Computed values

Within RPBE, Pt on Ru(0001) at 250 °C and 10000 Pa with −2% applied strain is found to have a lowest exchange energy with the second layer of 1.01 eV, a barrier of O + H of 0.70 eV and a barrier of OH + H of 0.29 eV.
Within our DFT code (PBE), +1% strained Rh(111) is found to have a lowest exchange energy with the second layer of 0.00 eV, a height of OH above the scaling line of -0.03 eV and an overpotential of oxygen reduction of 1.34 V.
Pt(111) with a lattice strain of −2% (170 °C, 1000 Pa) was studied in our DFT code (PBE), where its lowest exchange energy with the second layer equals 0.00 eV, its barrier of O + H equals 0.97 eV, its barrier of OH + H equals 0.22 eV and its log10 of the cleaning time in seconds equals -2.07.
Within VASP (RPBE), Os(0001) (T = 160 °C, p = 100 Pa) is found to have a lowest exchange energy with the second layer of 0.00 eV, a barrier of O + H of 1.48 eV, a barrier of OH + H of 0.95 eV and a log10 of the cleaning time in seconds of 4.73.
Within RPBE, a layer of Pt3Sn on the (111) face of platinum (strain +1.5%, temperature 150 °C) is found to have a lowest exchange energy with the second layer of 0.42 eV.